tantalum nitride (Ta₂N) in P3̄m1
functional: r²SCAN
bulk modulus: 292 GPa
measured: Ta2N (phase not stated): bulk modulus 360 GPa

ScAl3C3 in R3m
functional: r²SCAN
bulk modulus: 174 GPa